{"compound": "hexagonal La2O3", "space_group": "P-3m1, #164", "system": "Si_La-V_O, charge 0, spin 1/2, on the O site with 4 La at a mean 2.39 Å, about Cs symmetry, nucleus: La with 6 O at 2.33 to 2.83 Å, 3.87 Å from the atom with the most spin", "method": "HSE06", "remark": "hardly checked against measurements for such a metal; this charge is never the stable one; the orbital term is left out, and may be large; the isotropic part lacks core polarization", "smallest-magnitude principal value of the ¹³⁹La hyperfine tensor [MHz]": 186, "middle eigenvalue of the ¹³⁹La hyperfine interaction tensor (ordered by absolute value) [MHz]": 197, "lanthanum-139 principal hyperfine constant Azz (largest in magnitude) [MHz]": 211}